Calculated properties

crystal; space group; case; functional; remark; result
HfO2 on In3GaZn2O8 (both amorphous); -; "O atom (bonded to 1 Sn at 2.06 Å, 1 Zn at 2.22 Å and 2 In at 2.25 to 2.40 Å; bonded to the added Sn; 4.5 Å into the amorphous In3GaZn2O8 from the interface) at Sn on In's site with added H (charge +2; 4.4 Å into the amorphous In3GaZn2O8 from the interface) in a stack"; HSE06 ΔSCF; "atoms' shifts narrowly missed their lab check; one small model of the interface"; core-level O 1s binding-energy shift (relative to the same atom without the defect) 0.72 eV
wurtzite ZnO; P63mc; C on O's site, in its lowest form at each charge; r2SCAN meta-GGA; "one charge would lose its carrier to a band; not checked against measurements"; "transition level above valence band (0/-1) 1.34 eV; pressure coefficient of the transition level's height above the valence band (0/-1) -2 meV/GPa; pressure coefficient of the transition level's depth below the conduction band (0/-1) 13 meV/GPa"
(2×1) Si(100) with one fluorine atom chemisorbed on each atom of the surface dimers; -; "etch step (*Si)CF3 + HF(g) → *SiF + CHF3(g) (HF breaking the last C-Si back bond; once the site has reacted with 2 F2; C in place of the reacting Si atom), 1.18 nm² slab model"; transition-state theory on RPBE//r²SCAN+rVV10; r2SCAN+rVV10 missed its lab check on barriers; "log10 of the rate of crossing the barrier in s⁻¹ (from the gas at 1 Torr, per free site, 25 °C) -28.8; log10 of the rate of crossing the barrier in s⁻¹ (from the gas at 1 Torr, per free site, 250 °C) -15.0; log10 of the rate of crossing the barrier in s⁻¹ (from the gas at 1 Torr, per free site, 600 °C) -7.6"
addition channel of the gas-phase MoOF4 + SiH4 reaction leading to Mo(SiH3)(OH)F4; -; -; transition-state theory with Eckart tunneling on PBE0-D3(BJ)//ωB97X-D3(BJ); "not checked against measurements; may be far slower at low pressure"; "log10 of the rate constant in cm³ molecule⁻¹ s⁻¹ (100 °C, high-pressure limit) -42.1; log10 of the rate constant in cm³ molecule⁻¹ s⁻¹ (200 °C, high-pressure limit) -36.1; log10 of the rate constant in cm³ molecule⁻¹ s⁻¹ (300 °C, high-pressure limit) -32.0; log10 of the rate constant in cm³ molecule⁻¹ s⁻¹ (400 °C, high-pressure limit) -29.1"
the aqueous equilibrium [Ta(H3SiO4)(OH)4(H2O)] ⇌ [TaO(H3SiO4)(OH)3(H2O)]⁻ + H⁺; -; ligand, in any protonation state: silicate; DLPNO-CCSD(T)/CBS//B3LYP-D4 plus ωB97M-V/SMD solvation with no outer waters and a literature proton hydration energy; "the same calculation in ωB97M-V/SMD missed its lab check; the method's mean absolute error on like measurements is 4.4 log units"; pKa at 25 °C 3.1
InGaZnO4 in the amorphous phase; -; "O atom (bonded to 3 In and 1 Zn; 3.13 Å from the defect) at an O vacancy (charge 0; the missing O was bonded to 2 In and 1 Zn; nearest metals In at 1.7 Å, In at 2.0 Å, Zn at 2.6 Å, Ga at 3.4 Å and Ga at 3.7 Å)"; HSE06 on r²SCAN geometries; "such values missed their lab check; a learned potential made the glass"; quadrupole coupling C_Q of ¹⁷O -1.64 MHz
Rh2Si(102) surface; Pnma, orthorhombic; outer planes as cut: Si/Si/Si/Rh at depths of 0.0/0.1/0.2/0.4 Å, axes: 5.5 × 3.9 × 7.4 Å; rev-vdW-DF2; not checked against measurements; work function 4.9 eV
one Ca atom on a free-standing graphene membrane with a H-terminated nanopore made by removing one six-membered ring, with 6 rim atoms bearing one H each; -; at the saddle point for penetration through the sheet; r²SCAN+rVV10; -; "distance from the sheet's mid-plane 0.00 Å; Bader charge of Ca 1.47 e; Hirshfeld moment of Ca 0.00 μB; net spin moment 0 μB; shortest Ca-H distance 2.21 Å; shortest Ca-C distance 2.43 Å"